crystal, case, theory, remark, result
As in place of one Rh atom 0.2 Å below the Al/Rh-terminated RhAl(110) surface, As relaxes off the site, rev-vdW-DF2, -, height of As relative to the top atomic plane of the clean surface 1.26 angstrom; As displacement from the ideal lattice site 1.67 angstrom; As–Rh NN distance 2.52 angstrom; As–Al NN distance 2.59 angstrom; atoms-in-molecules (AIM) charge of arsenic -0.80 e; maximum displacement of the host atoms 0.10 angstrom
"As_Pt in PtSi(011) (Si-terminated, site depth 4.0 Å)", lattice constants ordered b < a < c, rev-vdW-DF2, -, height of As relative to the top atomic plane of the clean surface -3.95 angstrom; As displacement from the ideal lattice site 0.33 angstrom; As–Si NN distance 2.39 angstrom; As–Pt NN distance 2.77 angstrom; atoms-in-molecules (AIM) charge of arsenic -0.37 e; maximum displacement of the host atoms 0.25 angstrom
single As-for-Al substitution 4.4 Å under the mixed Al–Ir termination of IrAl(110), -, rev-vdW-DF2, -, height of As relative to the top atomic plane of the clean surface -4.34 angstrom; As displacement from the ideal lattice site 0.05 angstrom; As–Ir NN distance 2.51 angstrom; As–Al NN distance 3.05 angstrom; atoms-in-molecules (AIM) charge of arsenic 0.37 e; maximum displacement of the host atoms 0.09 angstrom
substitutional arsenic impurity on a host site 4.5 Å below the stepped (211) face of rhodium, -, rev-vdW-DF2, -, height of As relative to the top atomic plane of the clean surface -4.56 angstrom; As displacement from the ideal lattice site 0.02 angstrom; As–Rh NN distance 2.67 angstrom; atoms-in-molecules (AIM) charge of arsenic 0.20 e; maximum displacement of the host atoms 0.04 angstrom
As_Ti point defect 4.2 Å beneath the Al-terminated (110) surface of γ-TiAl, indices given with respect to the four-atom unit cell, rev-vdW-DF2, -, height of As relative to the top atomic plane of the clean surface -4.17 angstrom; As displacement from the ideal lattice site 0.02 angstrom; As–Ti NN distance 2.58 angstrom; As–Al NN distance 2.88 angstrom; atoms-in-molecules (AIM) charge of arsenic -1.37 e; maximum displacement of the host atoms 0.27 angstrom
arsenic incorporated at one Si lattice site 0.6 Å beneath the Si-terminated (111) surface of TiSi2 (C54), "shortest axis a, longest axis c", rev-vdW-DF2, the clean surface is partly reconstructed, height of As relative to the top atomic plane of the clean surface -0.28 angstrom; As displacement from the ideal lattice site 0.37 angstrom; As–Ti NN distance 2.48 angstrom; As–Si NN distance 2.50 angstrom; atoms-in-molecules (AIM) charge of arsenic -0.88 e; maximum displacement of the host atoms 0.12 angstrom
arsenic replacing one host atom in the outermost plane of the molybdenum (111) surface, -, rev-vdW-DF2, -, height of As relative to the top atomic plane of the clean surface 0.14 angstrom; As displacement from the ideal lattice site 0.14 angstrom; As–Mo NN distance 2.64 angstrom; atoms-in-molecules (AIM) charge of arsenic -0.63 e; maximum displacement of the host atoms 0.06 angstrom